β-Si3N4(0001) with 6.0 NH2 and 6.0 NH per nm², after 6.0 exchanges per nm² of NH2 for Cl, one impact of a neutral 25 eV Ar atom, incident along the normal, aimed at a point 0.1 Å from the highest Si atom, on a line that passes 1.00 Å from Cl 1.7 Å above the top and 0.10 Å from Si 0.1 Å below the top, slab at 0 K, depths below the host's highest atom, negative above it by r2SCAN molecular dynamics (remark: one trajectory, not a mean) => kinetic energy of the slab (at 1.2 fs) 0.00 eV, kinetic energy of the slab (at 7.1 fs) 0.00 eV, kinetic energy of the slab (at 13 fs) 0.01 eV, kinetic energy of the slab (at 19 fs) 0.49 eV, kinetic energy of the slab (at 24.2 fs) 3.61 eV, kinetic energy of the slab (at 27.1 fs) 6.86 eV
bare W(110) slab, one impact of a neutral 75 eV Ar atom, incident along the normal, aimed at a point 0.1 Å from the highest W atom, on a line that passes 0.10 Å from W at the top and 1.48 Å from W 2.1 Å below the top, slab at 0 K, depths below the host's highest atom, negative above it by r2SCAN molecular dynamics (remark: one trajectory, not a mean) => kinetic energy of the slab (at 21.7 fs) 33.37 eV, kinetic energy of the slab (at 27.2 fs) 37.90 eV, kinetic energy of the slab (at 32.3 fs) 33.12 eV, kinetic energy of the slab (at 37.3 fs) 27.05 eV, kinetic energy of the slab (at 42.3 fs) 23.21 eV, kinetic energy of the slab (at 86.8 fs) 17.06 eV
Si(111) with a monolayer of Cl in on-top sites (one per top-layer Si), one impact of a neutral 25 eV Ar atom, incident along the normal, aimed at a point 0.1 Å from the highest Si atom, on a line that passes 0.10 Å from Cl 2.1 Å above the top and 0.10 Å from Si at the top, slab at 0 K, depths below the host's highest atom, negative above it by r2SCAN molecular dynamics (remark: one trajectory, not a mean) => kinetic energy of the slab (at 68.8 fs) 15.57 eV, kinetic energy of the slab (at 97.2 fs) 9.44 eV, kinetic energy of the slab (at 128.1 fs) 3.15 eV, kinetic energy of the slab (at 170.1 fs) 3.29 eV, kinetic energy of the slab (at 506.1 fs) 1.95 eV
α-cristobalite SiO$_2$(101) with 4.9 Si–H per nm², one impact of a neutral 25 eV Ar atom, incident along the normal, aimed at a point 0.1 Å from the highest Si atom, on a line that passes 0.68 Å from H 1.3 Å above the top and 0.10 Å from Si at the top, slab at 0 K, depths below the host's highest atom, negative above it by r2SCAN molecular dynamics (remark: the total energy wasn't well conserved; one trajectory, not a mean) => kinetic energy of the slab (at 51.2 fs) 11.93 eV, kinetic energy of the slab (at 78.4 fs) 7.91 eV, kinetic energy of the slab (at 103.8 fs) 8.47 eV, kinetic energy of the slab (at 143.9 fs) 12.99 eV, kinetic energy of the slab (at 345.1 fs) 7.36 eV